PBEsol on HSE06 geometries run on α-GaN, Fe-vacancy pair (Fe_Ga–v_Ga), charge -2, spin 3, about C1 symmetry, nucleus: Ga with 4 N at 1.92 to 1.96 Å, 5.54 Å from the atom with the most spin (remark: not a gapped ground state in this method) finished: ⁶⁹Ga quadrupole coupling constant = 13.3 MHz, atomic spin population (Voronoi partitioning) = -0.003 electrons